Calculated properties

| compound | space group | case | method | remark | E_f [eV] |
|---|---|---|---|---|---|
| rhombohedral AsP3 | R3m | neutral P monovacancy (site 3 of 3), 64-atom host supercell, As-rich regime | HSE06+D3(BJ) | doubtful: it includes the strain energy of another functional's geometry | 1.73 |
| Y2NiZn7 | P-4m2 | neutral Zn interstitial, 30-atom cell, from the pure elements | OFR2 | doubtful: it includes the strain energy of another functional's geometry | 0.40 |
| Ga8P7As | Fmm2 | neutral P interstitial, 32-atom cell, from the pure elements | PET-OMAD-S (machine-learned potential) | - | 3.03 |
| tetragonal Sr2Pd4Zn3In | P-4m2 | neutral Sr monovacancy, relative to the pure elements, supercell of 30 atoms | HSE06 | doubtful: it includes the strain energy of another functional's geometry | 3.15 |